DFT results

| formula | symmetry | method | mean electron effective mass [m_e] |
|---|---|---|---|
| Y3Lu2AlO9 | P31m | GGA-PBE | 0.44 |
| CsRbNa2H4O4 | Cm | PBE+D4 | 0.51 |
| Sb3AsO6 | P2_1, #4 | PBEsol+D3(BJ) | 1.14 |
| ordered Al0.5In1.5O3 | R3, #146 | r²SCAN | 0.25 |